Task: estimate the r2SCAN+rVV10 result for the reaction MoCl5 → MoCl4* + Cl* (dissociative adsorption) on clean Co(0001) (0.84 nm² cell) (remark: the saddle covers only a later part of the step; the saddle may be that of another motion).
Answer: Bader charge of the reacting Co atom at the transition state 0.14 e, Bader charge of the reacting Mo atom at the transition state 1.35 e and Bader charge of the reacting Cl atom at the transition state -0.56 e